DFT results

decomposition of adsorbed CH3NH2 to adsorbed CH3 and adsorbed NH2 on Hf/N-terminated HfN(100) by harmonic transition-state theory on RPBE//rev-vdW-DF2 (remark: the program warned about an electronic state) -> log10(k_f/s⁻¹) at 200 °C -1.3, log10(k_f/s⁻¹) at 300 °C 1.3, log10(k_f/s⁻¹) at 400 °C 3.1, log10 of the reverse rate constant in s⁻¹ at 300 °C, per site at unit coverages -10.2, log10 of the reaction probability per incident gas molecule at 300 °C -10.9
amorphous InGaZnO4 with 6.9 OH groups/nm², Cl atom (bonded to B) of intact adsorbed BCl3, 0.86 nm⁻² coverage by HSE06 ΔSCF on r2SCAN+rVV10 geometries (remark: not checked against measurements; one small patch, and a learned potential made the glass; the surface is metastable, as it has a lower form; a bond of the surface opens) -> Cl 2p3/2 XPS chemical shift referenced to the Cl atom bonded to B in the free BCl3 molecule -2.79 eV
gaseous Co(MeCp)(C2H4)2 by PBE0-D3(BJ) -> shortest Co-C bond length (center to ligand) 2.000 angstrom, r_max(Co–C), central atom to ligand 2.089 angstrom, IAO atomic charge at the Co center 0.87 e, central-atom Co charge from Bader charge analysis 0.66 e
Ti-site Re in free-standing TiS3 single layer by r2SCAN+rVV10 (remark: depends on the cell's size; a lower bound, as the guest's own compounds aren't counted; not checked against measurements) -> E^f[D^0] at the Ti-rich limit, with hcp Re as the Re reservoir 3.99 eV, E^f[D^0] at the S-rich limit, with hcp Re as the Re reservoir -0.48 eV
aqueous [VOF(OH)(H2O)3]⁺, distorted octahedral, singlet by ωB97M-V/SMD//B3LYP-D4 with no outer waters -> WBI(V–F) 0.73, Wiberg index of the vanadium–oxo bond 2.17, WBI of the V–O(hydroxide) bond 1.09, minimum V–water Wiberg bond order 0.16, highest WBI among the V–H2O bonds 0.32
Al on Ga's site with added H near the interface of amorphous SiO2 on amorphous InGaZnO4 (model 2), 6.4 Å into the a-InGaZnO4 from interface 1 by DFT (r2SCAN) (remark: one site in one model; not checked against measurements) -> H binding energy with E_F at the valence band edge of a-InGaZnO4 (free-atom reference, positive = bound) 4.96 eV, H binding energy with E_F at midgap of a-InGaZnO4 (free-atom reference, positive = bound) 4.21 eV, binding energy E_b referenced to an isolated H atom, positive for a bound state, for the Fermi level at the conduction band minimum of amorphous InGaZnO4 3.45 eV
bare TiSi2 (C54) (001), HfCl4 adsorbed on a full inhibitor layer of acetylacetone (enol) (bound by Hacac → C5H7O2* + H*; 2.6 per nm²), 1.57 nm² supercell, gas pressure 10 Pa by transition-state theory on r2SCAN+rVV10 (remark: not checked against measurements; the slab has a lower form; with estimated vibrations) -> log10 of the fractional coverage of physisorbed or chemisorbed intact molecules in equilibrium with the gas at 250 °C, not counting reactions -9.0
Ru(PF3)5(a) → Ru(PF3)4(a) + PF3(a) on the ruthenium (0001) surface by harmonic transition-state theory on RPBE//rev-vdW-DF2 (remark: the saddle is mainly another motion than the bond's breaking) -> log10 of the reverse rate constant in s⁻¹ at 300 °C, per site at unit coverages -12.5, log10 of the reaction probability per incident gas molecule at 300 °C -25.2
amorphous TiO2 with 4.1 OH/nm², H2O adsorbed on a full inhibitor layer of ethanol (bound by EtOH + OH* → C2H5O* + H2O; 4.1 per nm²), supercell area of 1.46 nm² by transition-state theory on rev-vdW-DF2//r2SCAN+rVV10 (remark: r2SCAN+rVV10 missed its lab check on layers' densities and losses; one patch of a glass that a learned potential made) -> k_B T² d ln k_des/dT for molecular desorption at 250 °C 0.61 eV, log10 of the rate coefficient for molecular desorption in s⁻¹ at 150 °C 9.4, log10 of the rate coefficient for molecular desorption in s⁻¹ at 250 °C 10.8, log10 of the rate coefficient for molecular desorption in s⁻¹ at 350 °C 11.7, log10 of the rate coefficient for molecular desorption in s⁻¹ at 450 °C 12.4
bare MgO(100), ligand transfer O* + SOCl2 → O-SOCl* + Cl*, which hands Cl to a top Mg atom (originally bonded to 5 O), 1.41 nm² cell by r2SCAN+rVV10 (remark: the ligand ends on another atom) -> ZPE correction to the reaction energy (separated reactants → product) 0.05 eV
Al(CH3)Cl(a) → AlCl(a) + CH3(a) on the nickel (111) surface by harmonic transition-state theory on optB88-vdW//rev-vdW-DF2 (remark: the same calculation in rev-vdW-DF2 missed its lab check on barriers) -> log10(k_f/s⁻¹) at 200 °C 7.9, log10(k_f/s⁻¹) at 300 °C 8.6, log10(k_f/s⁻¹) at 400 °C 9.1, log10 of the reverse rate constant in s⁻¹ at 300 °C, per site at unit coverages 8.7
Si (elemental silicon) (space group Fd-3m, no. 227), ordered Pb-for-Si substitution (1 per 16 Si sites), Si15Pb (F-43m), uncharged cell, pure shear stress on (111) along [11-2], other stresses zero by DFT (r2SCAN) -> ΔV/V_0 at shear strain γ = 21% -1.7 %, ΔV/V_0 at shear strain γ = 24.5% -2.4 %, ΔV/V_0 at shear strain γ = 28% -3.0 %, ΔV/V_0 at shear strain γ = 31.5% -3.8 %, ΔV/V_0 at shear strain γ = 35% -4.8 %, ΔV/V_0 at shear strain γ = 38.5% -5.7 %
wurtzite Al0.75Sc0.25N with Gd on 16.7% of the cation sites, stress-free, one quasi-random Al28Sc12Gd8N48 cell, single domain by DFT (PBEsol) (remark: not checked against measurements) -> elastic constant C11 246 GPa, elastic constant C12 137 GPa, elastic constant C13 124 GPa, elastic constant C33 182 GPa, elastic constant C44 80 GPa
glassy Al2O3, reaction Al-O + NH3 → Al-NH2 + H-O of one molecule with one Al-O bond, breaking one 1.83 Å bond, chosen for its low saddle-point energy, between an attacked Al with 5 O ligands and a leaving O linking 3 Al at 118° and 148° to the bond by PBE0-D3(BJ) on r2SCAN+rVV10 geometries (remark: barely checked against measurements; a learned potential made the glass; other bonds change too; probably about 0.2 eV too low, to judge by coupled cluster on molecules; the search is unsure in glasses with a metal) -> E_TS − E(lowest state of the molecule beside the bond) 0.82 eV
the gas-phase dissociation CoCl2(NMe3) → CoCl(NMe3) + Cl by ωB97M-V//ωB97X-D3(BJ) (remark: not checked against measurements) -> bond strength (BDE, 0 K) 3.77 eV
gas-phase ion-pair formation e⁻ + AlBr3(SMe2) → AlBr2(SMe2)⁺ + Br⁻ + e⁻ by CCSD(T)//ωB97X-D3(BJ) (remark: not checked against measurements) -> 0 K thermochemical threshold energy 7.17 eV
A-type lanthanum(III) oxide, Nb incorporated on the La sublattice (NbLa) by DFT (r2SCAN) -> distance between Nb and its nearest neighbor O in the +2 charge state 1.90 angstrom, Nb off-site displacement, q = +2 0.41 angstrom, distance between Nb and its nearest neighbor O in the +1 charge state 1.96 angstrom, Nb off-site displacement, q = +1 0.42 angstrom, distance between Nb and its nearest neighbor O in the -1 charge state 1.95 angstrom, Nb off-site displacement, q = -1 0.86 angstrom
reaction SiI2N(C(CH3)(NCH3))(CH3)* → SiIN(C(CH3)(NCH3))(CH3)* + I* on Sc/Si-terminated ScSi(010) (axes c < a < b) by harmonic transition-state theory on rev-vdW-DF2 (remark: this method missed its lab check on barriers; the program warned about an electronic state; the saddle is mainly another motion than the bond's breaking) -> log10(k_f/s⁻¹) at 200 °C 12.0, log10(k_f/s⁻¹) at 300 °C 12.1, log10(k_f/s⁻¹) at 400 °C 12.2, log10 of the reverse rate constant in s⁻¹ at 300 °C, per site at unit coverages -3.9
amorphous gallium-zinc oxide (1:1 Ga:Zn), Ga atom (bonded to 4 O; 2.70 Å from the defect) at an O vacancy (charge +2; the missing O was bonded to 2 Ga and 1 Zn; nearest metals Zn at 2.7 Å, Ga at 2.7 Å, Ga at 3.1 Å, Zn at 3.7 Å and Ga at 3.8 Å) by LAK on r2SCAN geometries (remark: such values missed their lab check; a learned potential made the glass; the sign means little, as η is near 1) -> C_Q(⁷¹Ga) 21.5 MHz
the gas-phase dissociation Mo(NH2) → Mo + NH2 by ωB97M-V//ωB97X-D3(BJ) (remark: not checked against measurements; a structure keeps a stray imaginary mode) -> bond strength (BDE, 0 K) 2.76 eV
Zr in place of one Al atom in the top plane of the Al-terminated θ-CuAl2(001) surface by r2SCAN+rVV10 on rescaled rev-vdW-DF2 geometries (remark: the same calculation in rev-vdW-DF2 missed its lab check on pure metals) -> energy to replace one aluminum atom with zirconium using the elemental solids as reservoirs -0.32 eV, energy of segregation from the corresponding site 4.7 Å deep to this site (negative if favorable) 0.30 eV
amorphous organosilicate dielectric (SiCOH) containing one -CH3 group per silicon atom (simulated as Si22C22O33H66), reaction Si-O + HF → Si-F + H-O of one molecule with one Si-O bond, single site chosen for a low-energy transition state: bond length 1.63 Å, Si under attack with 3 O and 1 C neighbors, departing O with 2 Si neighbors and a bond angle of 132° by r2SCAN+rVV10 (remark: the glass is a bond-switching model) -> ΔZPE of the pre-reaction complex (vs. free molecule + bare glass) 0.07 eV, ZPVE contribution to the reaction energy ΔE_r (w.r.t. the gas-phase reactant and guest-free glass) 0.09 eV
non-crystalline In2O3, In atom (bonded to 6 O at 2.06 to 2.40 Å), quenched structure 2, no defects by HSE06 on r2SCAN geometries (remark: such values missed their lab check, which had only other elements; a learned potential made the glass) -> ¹¹⁵In quadrupolar coupling constant C_Q -103 MHz
the transition state of the gas-phase ligand exchange MoF5 + Si2H6 → MoHF4 + SiH3SiH2F, doublet path by ωB97X-V -> modulus of the imaginary frequency ω‡ 333 cm-1, length of the additional Mo-Si bond between the two reactants 3.01 angstrom, MBO of the extra Mo–Si bond between the two reactants 0.22, Σq_Hirshfeld (atoms of reactant 1) -0.05 e, net unpaired spin population on the atoms from the first reactant 0.99